Simulation summary

1. CaNi2O4 (Pbcm), (100) surface: r2SCAN IP 3.4 eV
2. cubic AlAs$_7$ (P2$_1$3), (100) slab: r2SCAN+rVV10 IP 5.0 eV
3. rhombohedral SnONH (R3m), (11-20) slab: r2SCAN+rVV10 IP 6.1 eV
4. rhombohedral Ga$_2$CaTe$_2$S$_2$ (R-3m), (0001) slab: r2SCAN+rVV10 IP 5.6 eV
5. SrSnIr2O6 (C2/m), (001) surface: r2SCAN IP 1.6 eV
6. HoScS3 (Pnma), (121) surface: r2SCAN (remark: 4f levels left out) IP 6.2 eV
7. tetragonal BeMgTe$_2$ (I-42d), (102) slab: r2SCAN+rVV10 IP 5.8 eV
8. Sr2Br3F13 (P-1), (1-11) surface: r2SCAN IP 7.9 eV
9. monoclinic AuNaS (C2/m), (110) slab: r2SCAN IP 4.9 eV
10. monoclinic Bi$_2$SrO$_4$ (C2/m), (100) slab: r2SCAN+rVV10 IP 4.8 eV
11. rhombohedral Sb$_2$TeSe$_2$ (R-3m), (0001) slab: r2SCAN+rVV10 IP 5.4 eV
12. rhombohedral HfCdN$_2$ (R-3m), (10-14) slab: r2SCAN IP 4.2 eV
13. MgSi10C10 (R3m), (11-20) surface: r2SCAN IP 5.3 eV
14. RbCuS4 (C2/c), (010) surface: r2SCAN IP 4.2 eV
15. rhombohedral GaBe$_2$F$_7$ (R-3), (01-12) slab: r2SCAN IP 10.2 eV
16. orthorhombic GaHg$_2$MgCuTe$_5$ (C222$_1$), (010) slab: r2SCAN+rVV10 IP 5.1 eV
17. monoclinic V$_2$Ca$_3$O$_8$ (C2/m), (20-1) slab: r2SCAN IP 5.5 eV
18. tetragonal Zn$_2$CdGe$_3$As$_2$P$_4$ (I-42d), (110) slab: r2SCAN IP 5.4 eV
19. monoclinic Se$_5$S (C2/c), (001) slab: r2SCAN+rVV10 IP 5.4 eV
20. orthorhombic LiGe$_2$Br$_5$ (Imm2), (010) slab: r2SCAN+rVV10 IP 6.4 eV
21. monoclinic AlFeCsH$_6$ (C2/m), (010) slab, spin-paired calculation: r2SCAN+rVV10 IP 4.3 eV
22. Ruddlesden–Popper Zr$_2$Ba$_3$O$_7$, (001) slab: r2SCAN IP 4.0 eV
23. tetragonal GaAgSi$_2$As$_4$ (I-4), (100) slab: r2SCAN IP 4.9 eV
24. monoclinic In$_3$AsTe$_3$ (Cm), (010) slab: r2SCAN+rVV10 IP 5.1 eV